Computed values

Within HSE, N on O's site next to Sc on Hf's site in HfZrO4 (Pc) (an ordered alloy, in its lowest form at each charge) (remark: the supercell may bias an open shell's anisotropy; its two charges lie on unlike sites or axes; a charge isn't stable at this strain; not checked against measurements) is found to have a Fermi level above E_V at which the stable charge state changes between +2 and +1, with +2% biaxial strain in the (001) plane of 2.133 eV.